Formula; Symmetry; System; Method; Remark; Adsorption energy of N by RPBE [eV]
orthorhombic Nd2NiSn; Cmcm, #63; (010) surface; RPBE; relaxed again to a volume 10% larger than its try's; -0.82
tetragonal Al4BiSb3; I-42m, #121; (102) surface; RPBE; -; 0.66